DFT (r2SCAN) gives MgHf23C12N12 (space group Pm) a bulk elastic modulus of 257 GPa.